compound	symmetry	case	theory	remark	maximum zone-center phonon frequency (no LO-TO splitting) [cm⁻¹]
SnPb3C2Ge2	Pmm2	+1.6% biaxial strain in the (001) plane	DFT (r2SCAN)	without LO-TO splitting	445
HgCd4Se5	R3m, No. 160	8 GPa	DFT (PBEsol)	without LO-TO splitting	227
Ba2Sc2O5	P4/mmm	-	rigid-ion Morse (force field)	without LO-TO splitting	843
BaSr2MgTe4	P2/m	-	DFT (r2SCAN)	without LO-TO splitting	170